First-principles data

r²SCAN predicts that FeRh2 (I41/amd) has a number of electrons in occupied 3d states per Fe atom of 6.4, a centroid of the occupied Fe 3d PDOS (EF = 0) of -3.54 eV, a number of electrons in occupied 4d states per Rh atom of 8.3 and a centroid of the occupied Rh 4d PDOS (EF = 0) of -2.89 eV.
r²SCAN gives AgGa(SeO3)2 (Pnma) a number of electrons in occupied 4p states per Se atom of 2.1, a mean energy of the filled selenium 4p states measured from the valence band edge of -5.30 eV, a number of electrons in occupied 2p states per O atom of 4.9 and a mean energy of the filled oxygen 2p states measured from the valence band edge of -3.23 eV.
r²SCAN gives SrInIO6 (P-31c, #163) a number of electrons in occupied 2p states per O atom of 5.0 and a mean energy of the filled oxygen 2p states measured from the valence band edge of -2.02 eV.
r²SCAN gives Sc4PdZnGa2 (R-3m, #166) a number of electrons in occupied 3d states per Sc atom of 1.9, a centroid of the occupied Sc 3d PDOS (EF = 0) of -1.99 eV, a number of electrons in occupied 4d states per Pd atom of 9.3, a centroid of the occupied Pd 4d PDOS (EF = 0) of -3.59 eV, a number of electrons in occupied 3d states per Zn atom of 9.9 and a centroid of the occupied Zn 3d PDOS (EF = 0) of -7.51 eV.
r²SCAN predicts that Ca3Mg7Pt4 (C2/m, #12) has a number of electrons in occupied 5d states per Pt atom of 9.5 and a centroid of the occupied Pt 5d PDOS (EF = 0) of -3.21 eV.
r²SCAN gives Bi2WO6 (Aea2) a number of electrons in occupied 6s states per Bi atom of 1.8, a mean energy of the filled bismuth 6s states measured from the valence band edge of -7.90 eV, a number of electrons in occupied 6p states per Bi atom of 1.3, a mean energy of the filled bismuth 6p states measured from the valence band edge of -3.29 eV, a number of electrons in occupied 5d states per W atom of 3.1 and a mean energy of the filled tungsten 5d states measured from the valence band edge of -4.53 eV.
r²SCAN gives Ag3Sn2Si3P6 (I-43m, #217) a number of electrons in occupied 4d states per Ag atom of 9.8, a mean energy of the filled silver 4d states measured from the valence band edge of -5.17 eV, a number of electrons in occupied 5s states per Sn atom of 1.6, a mean energy of the filled tin 5s states measured from the valence band edge of -7.18 eV, a number of electrons in occupied 5p states per Sn atom of 2.3 and a mean energy of the filled tin 5p states measured from the valence band edge of -4.31 eV.
r2SCAN+rVV10 predicts that CrZr6I12 (R-3) has a number of electrons in occupied 3d states per Cr atom of 5.1, a mean energy of the filled chromium 3d states measured from the valence band edge of -0.95 eV, a number of electrons in occupied 4d states per Zr atom of 3.0, a mean energy of the filled zirconium 4d states measured from the valence band edge of -1.95 eV, a number of electrons in occupied 5p states per I atom of 5.3 and a mean energy of the filled iodine 5p states measured from the valence band edge of -3.19 eV.